Calculations on amorphous Rh35Ta65 (melt-quenched, atoms at rest) with PBEsol + Kubo-Greenwood (remark: the same calculation in r2SCAN missed its lab check on glasses; a learned potential made the glass) yield a residual resistivity of 134 μΩ cm.
Calculations on randomly placed Ti atoms on Rh sites in metallic rhodium (Rh) (space group Fm-3m) (concentration of 2.9 per 100 host sites, no thermal vibrations, isotropic average) with r²SCAN + Kubo-Greenwood on PBEsol geometries yield a residual resistivity of 8.0 μΩ cm and a residual resistivity per defect concentration of 2.8 μΩ cm per % of sites.
Calculations on antisite disorder in OsAl (space group Pm-3m) (long-range order 0.75, with 1 for full order and 0 for random, initialized ferromagnetically, frozen ions, averaged over directions, 1/ρ = 1/ρ↑ + 1/ρ↓) with r²SCAN + Kubo-Greenwood on PBEsol geometries (remark: not checked against measurements; spin mixing could raise it; spin-orbit coupling, which is left out, would probably raise it; some moments ended antiparallel, which may not be the lowest order; this functional tends to overestimate metals' moments; relaxed without spin) yield a residual resistivity of 153 μΩ cm.
Calculations on a-Ni54Al36O10 (melt-quench model, fixed atomic positions) with r²SCAN + Kubo-Greenwood on PBEsol geometries (remark: this method missed its lab check on glasses; its elements have begun to separate, so it may depend on the cell's size; a learned potential made the glass) yield a residual resistivity of 127 μΩ cm.
With LDA + Kubo-Greenwood on PBEsol geometries, we obtain for amorphous Ni48Al12N40 (melt-quenched, begun with parallel moments, atoms at rest, two spin channels in parallel) (remark: the same calculation in PBEsol missed its lab check on glasses; spin mixing could raise it; the true value may be far higher, owing to localization; some light atoms bonded to each other; partly a metal with trapped N2 molecules; its elements have begun to separate, so it may depend on the cell's size; not fully relaxed; a learned potential made the glass) a residual resistivity of 317 μΩ cm.
With PBEsol + Kubo-Greenwood, we obtain for randomly placed Re atoms on Al sites in RuAl (space group Pm-3m) (11.8 per 100 lattice sites, or 24% of the Al sites, atoms at rest, averaged over directions) a residual resistivity of 178 μΩ cm and a residual resistivity per defect concentration of 15 μΩ cm per % of sites.
With r²SCAN + Kubo-Greenwood on PBEsol geometries, we obtain for a-Ru65Mo35 (melt-quench model, fixed atomic positions) (remark: this method missed its lab check on glasses; a learned potential made the glass) a residual resistivity of 101 μΩ cm.
With PBEsol + Kubo-Greenwood, we obtain for a-Ru35Nb65 (melt-quench model, fixed atomic positions) (remark: the same calculation in r2SCAN missed its lab check on glasses; not fully relaxed; a learned potential made the glass) a residual resistivity of 105 μΩ cm.
Calculations on randomly placed interstitial F atoms in copper dialuminide (CuAl2) (space group I4/mcm) (concentration of 2.9 per 100 host sites, no thermal vibrations, isotropic average) with LDA + Kubo-Greenwood on PBEsol geometries (remark: not checked against measurements; over 15% unsure, as the sampled cells differ) yield a residual resistivity of 11.1 μΩ cm and a residual resistivity per defect concentration of 3.9 μΩ cm per % of sites.
With PBEsol + Kubo-Greenwood, we obtain for randomly placed Hf atoms on Sc sites in scandium trialuminide (Al3Sc) (space group Pm-3m) (Sc-site fraction 48%, overall site fraction 12.0/100, no phonons, direction-averaged) (remark: the extrapolation to zero broadening is over 20% unsure) a residual resistivity of 8.4 μΩ cm and a residual resistivity per defect concentration of 0.70 μΩ cm per % of sites.
Calculations on randomly placed Re atoms on Ti sites in titanium disilicide (TiSi2) (space group Fddd) (Ti-site fraction 9%, overall site fraction 2.9/100, no phonons, direction-averaged) with LDA + Kubo-Greenwood on PBEsol geometries (remark: the extrapolation to zero broadening is over 20% unsure) yield a residual resistivity of 41.6 μΩ cm and a residual resistivity per defect concentration of 15 μΩ cm per % of sites.
With r²SCAN + Kubo-Greenwood on PBEsol geometries, we obtain for a-Ru54Ta36C10 (melt-quench model, fixed atomic positions) (remark: this method missed its lab check on glasses; a learned potential made the glass) a residual resistivity of 150 μΩ cm.
Calculations on randomly placed In atoms on W sites in W (space group Im-3m) (3.0 per 100 lattice sites, atoms at rest, averaged over directions) with LDA + Kubo-Greenwood on PBEsol geometries (remark: spin-orbit coupling, which is left out, would probably raise it) yield a residual resistivity of 25.3 μΩ cm and a residual resistivity per defect concentration of 8.4 μΩ cm per % of sites.
Calculations on a-Ni54Al36N10 (melt-quenched, parallel starting moments, static atoms, Mott two-current combination) with PBEsol + Kubo-Greenwood (remark: this method missed its lab check on glasses; spin mixing could raise it; a learned potential made the glass) yield a residual resistivity of 146 μΩ cm.
With LDA + Kubo-Greenwood on PBEsol geometries, we obtain for randomly placed Sb atoms on Ir sites in iridium (Ir) (space group Fm-3m) (concentration of 2.9 per 100 host sites, no thermal vibrations, isotropic average) a residual resistivity of 13.2 μΩ cm and a residual resistivity per defect concentration of 4.6 μΩ cm per % of sites.
With LDA + Kubo-Greenwood on PBEsol geometries, we obtain for randomly placed Pd atoms on Ta sites in tantalum metal (Ta) (space group Im-3m) (concentration of 12.0 per 100 host sites, no thermal vibrations, isotropic average) a residual resistivity of 46.8 μΩ cm and a residual resistivity per defect concentration of 3.9 μΩ cm per % of sites.
Calculations on a-Ru65Zr35 (melt-quench model, fixed atomic positions) with r²SCAN + Kubo-Greenwood on PBEsol geometries (remark: this method missed its lab check on glasses; a learned potential made the glass) yield a residual resistivity of 136 μΩ cm.
With PBEsol + Kubo-Greenwood, we obtain for randomly placed Ga atoms on Al sites in NiAl (space group Pm-3m) (25.0 per 100 lattice sites, or 50% of the Al sites, atoms at rest, averaged over directions) (remark: may be somewhat high, as the method gives the perfect crystal a resistivity too) a residual resistivity of 1.7 μΩ cm and a residual resistivity per defect concentration of 0.068 μΩ cm per % of sites.
With LDA + Kubo-Greenwood on PBEsol geometries, we obtain for randomly placed W atoms on Ti sites in titanium mononitride (TiN) (space group Fm-3m) (Ti-site fraction 24%, overall site fraction 12.0/100, no phonons, direction-averaged) a residual resistivity of 56.4 μΩ cm and a residual resistivity per defect concentration of 4.7 μΩ cm per % of sites.
Calculations on randomly placed Si vacancies in dinickel silicide (Ni2Si) (space group Pnma) (defect concentration 12.0 per 100 sites overall, 36% on the Si sublattice, FM starting configuration, frozen lattice, orientationally averaged, 1/ρ = 1/ρ_↑ + 1/ρ_↓) with r²SCAN + Kubo-Greenwood on PBEsol geometries (remark: spin mixing could raise it; the lattice partly rebuilt itself on relaxing; not fully relaxed; this functional tends to overestimate metals' moments) yield a residual resistivity of 106 μΩ cm and a residual resistivity per defect concentration of 8.8 μΩ cm per % of sites.
With LDA + Kubo-Greenwood on PBEsol geometries, we obtain for randomly placed F atoms on Ru sites in ruthenium monosilicide (RuSi) (space group Pm-3m) (Ru-site fraction 12%, overall site fraction 6.1/100, no phonons, direction-averaged) (remark: many defects may have changed form on relaxing) a residual resistivity of 84.5 μΩ cm and a residual resistivity per defect concentration of 14 μΩ cm per % of sites.
Calculations on a-Ru54W36N10 (melt-quench model, fixed atomic positions) with r²SCAN + Kubo-Greenwood on PBEsol geometries (remark: this method missed its lab check on glasses; not fully relaxed; a learned potential made the glass) yield a residual resistivity of 131 μΩ cm.
Calculations on randomly placed Cu atoms on Si sites in nickel disilicide (NiSi2) (space group Fm-3m) (Si-site fraction 4%, overall site fraction 2.9/100, no phonons, direction-averaged) with r²SCAN + Kubo-Greenwood on PBEsol geometries yield a residual resistivity of 16.1 μΩ cm and a residual resistivity per defect concentration of 5.6 μΩ cm per % of sites.
Calculations on randomly placed In atoms on Si sites in nickel monosilicide (NiSi) (space group Pnma) (Si-site fraction 6%, overall site fraction 3.1/100, no phonons, direction-averaged) with r²SCAN + Kubo-Greenwood on PBEsol geometries (remark: the extrapolation to zero broadening is over 20% unsure) yield a residual resistivity of 11.7 μΩ cm and a residual resistivity per defect concentration of 3.7 μΩ cm per % of sites.
Calculations on randomly placed Ni atoms on Mo sites in Mo (space group Im-3m) (12.0 per 100 lattice sites, atoms at rest, averaged over directions) with PBEsol + Kubo-Greenwood yield a residual resistivity of 53.3 μΩ cm and a residual resistivity per defect concentration of 4.4 μΩ cm per % of sites.
With r²SCAN + Kubo-Greenwood on PBEsol geometries, we obtain for a-W72Si18C10 (melt-quench model, fixed atomic positions) (remark: this method missed its lab check on glasses; a learned potential made the glass) a residual resistivity of 163 μΩ cm.
Calculations on a-W48B12N40 (melt-quench model, fixed atomic positions) with r²SCAN + Kubo-Greenwood on PBEsol geometries (remark: this method missed its lab check on glasses; some light atoms bonded to each other; not fully relaxed; a learned potential made the glass) yield a residual resistivity of 276 μΩ cm.
Calculations on randomly placed Ga atoms on Ru sites in ruthenium metal (Ru) (space group P63/mmc) (concentration of 12.0 per 100 host sites, no thermal vibrations, isotropic average) with LDA + Kubo-Greenwood on PBEsol geometries yield a residual resistivity of 72.7 μΩ cm and a residual resistivity per defect concentration of 6.1 μΩ cm per % of sites.
With PBEsol + Kubo-Greenwood, we obtain for antisite disorder in Cu2Al3 (space group P-3m1) (LRO parameter 0.75, ordered = 1, random = 0, no phonons, orientation-averaged) (remark: not checked against measurements; a cell changed shape, which a film might not allow) a residual resistivity of 36.1 μΩ cm.
Calculations on randomly placed Si atoms on Zr sites in zirconium mononitride (ZrN) (space group Fm-3m) (Zr-site fraction 12%, overall site fraction 5.8/100, no phonons, direction-averaged) with r²SCAN + Kubo-Greenwood on PBEsol geometries yield a residual resistivity of 70.2 μΩ cm and a residual resistivity per defect concentration of 12 μΩ cm per % of sites.
Calculations on antisite disorder in cobalt aluminide (CoAl) (space group Pm-3m) (long-range order 0.75, with 1 for full order and 0 for random, initialized ferromagnetically, frozen ions, averaged over directions, 1/ρ = 1/ρ↑ + 1/ρ↓) with r²SCAN + Kubo-Greenwood on PBEsol geometries (remark: not checked against measurements; spin mixing could raise it; functionals differ widely on it; from only two cells; this functional tends to overestimate metals' moments) yield a residual resistivity of 94.9 μΩ cm.
Calculations on a-Ni72Al18O10 (melt-quenched, parallel starting moments, static atoms, Mott two-current combination) with PBEsol + Kubo-Greenwood (remark: this method missed its lab check on glasses; spin mixing could raise it; its elements have begun to separate, so it may depend on the cell's size; a learned potential made the glass) yield a residual resistivity of 105 μΩ cm.